First-principles data

Q: What does HSE06 (partly with r²SCAN force constants) + T-matrix and Boltzmann transport give for Zr on Si's site in 3C-SiC in F-43m (neutral, 1e20 defects/cm³, 300 K, relaxation-time approximation) (remark: the same calculation in r2SCAN missed its lab check; may not be converged in the phonon mesh; from a small supercell, whose images affect the defect strongly)?
A: The phonon frequency at 50% cumulative lattice thermal conductivity is 2.3 THz and the phonon MFP Λ at κ$_{cum}$/κ$_{L}$ = 50% is 1300 nm.

Task: estimate the r²SCAN ΔSCF on r²SCAN+rVV10 geometries result for a surface Si atom (bonded to 3 O and Cl; 1.9 Å below the surface's top heavy atom; one of 4 alike) of low-cristobalite SiO$_{2}$(101) with surface chlorine at an areal density of 4.9 nm⁻² (remark: its lab check passed, but had no case like this).
Answer: Si 2p3/2 BE (vs. E$_{vac}$, one-point calibration to experiment) 109.19 eV, Si 2p3/2 binding energy shift relative to the substrate peak 0.15 eV, initial-state Si 2p3/2 chemical shift referenced to the substrate signal 0.19 eV and final-state relaxation term in BE(Si 2p3/2) − BE(substrate Si 2p3/2) -0.04 eV

Task: estimate the DFT (PBEsol) result for rutile TiO$_{2}$ with 2 Ti replaced by Al and 1 oxygen vacancy in a supercell of 16 formula units (lowest arrangement found, (100) film at -1% biaxial strain, space group Cm, the ideal rutile cell's axes) (remark: not checked against measurements; the rutile cell can't hold a distortion that may lower it).
Answer: unit-cell dimension a 4.634 Å, length of lattice vector b 4.534 Å, c lattice parameter 2.904 Å, V/Z 30.50 Å³ and maximum deviation from 90° of the angles between lattice vectors 1.1 deg

Q: What does DFT (r2SCAN) give for a Ga atom (with a share of the trapped electrons; neighbours O at 1.95, 1.97, 1.98 and 2.21 Å; nearest metal Ga at 2.51 Å; 3.36 Å from the defect) at interstitial H (charge -1; as a hydroxyl; nearest metals Ga at 2.4 Å, Ga at 2.6 Å, Ga at 2.7 Å, Ga at 2.8 Å and Ga at 2.9 Å) in amorphous-phase Ga$_{2}$O$_{3}$ (remark: such values missed their lab check; a learned potential made the glass; metals trap two of the electrons, and in HSE06 such forms are almost never as stable as charge +1; includes a lasting rearrangement of the glass)?
A: The nuclear quadrupole coupling constant C_Q of ⁷¹Ga is -17.7 MHz and the EFG asymmetry parameter η is 0.37.

Task: estimate the PBE0-D3(BJ)//ωB97X-D3(BJ) result for gaseous SiFClBrI (name: bromochlorofluoroiodosilane).
Answer: vertical IE 10.03 eV and adiabatic IE 9.83 eV

Q: What does r²SCAN+rVV10 give for the reaction HfCl4 → HfCl3* + Cl* at a full inhibitor layer of benzenethiol (bound by PhSH + OH* → C6H5S* + H2O; 4.2 per nm²) on a-HfO$_{2}$ with a surface OH coverage of 6.7 per nm² (lateral cell area: 1.19 nm²) (remark: not checked against measurements; one patch of a glass that a learned potential made)?
A: The TS energy relative to separated reactants is 0.34 eV, the activation energy from the adsorbed state is 0.93 eV, the ΔE$_{TS}$ = E$_{TS}$(with inhibitor) − E$_{TS}$(without inhibitor), best site on each surface is 2.62 eV and the reaction energy before product desorption, relative to the separated reactants is 0.11 eV.

Q: What does LAK on r²SCAN geometries give for an H atom (neighbours Zn at 1.62 Å (which has 3 O), Ga at 1.68 Å (4 O); nearest O at 2.46 and 2.48 Å) at interstitial H (charge -1; as H on metal; nearest metals Zn at 1.6 Å, Ga at 1.7 Å, Zn at 3.0 Å, Zn at 3.2 Å and Ga at 3.3 Å) in amorphous-phase InGaZnO$_{4}$ (remark: such values missed their lab check, which had only other elements; a learned potential made the glass; usually not the lowest form at this charge)?
A: The ²H C_Q is 0.082 MHz and the EFG asymmetry parameter η is 0.37.

Q: What does rev-vdW-DF2 give for the reaction CH3CH(CH3)CH3* → CH3C(CH3)CH3* + H* on N/Ti-terminated TiN(100)?
A: The C-H bond length in the transition state (breaking bond) is 1.61 Å, the magnitude of the imaginary vibrational wavenumber at the saddle point, slab kept rigid is 362 cm-1, the Q$_{ads}$^TS (Bader, net) is -0.16 e and the E$_{ZPE}$(TS) − E$_{ZPE}$(IS) is -0.14 eV.